Calculated properties

According to CCSD(T)//PBE0-D3(BJ), the gas-phase reaction AuMe3(C2Me2) → AuMe3 + butyne (C2Me2: 2-butyne, butyne: 2-butyne) has a bond dissociation enthalpy at 298 K of 84.3 kJ/mol.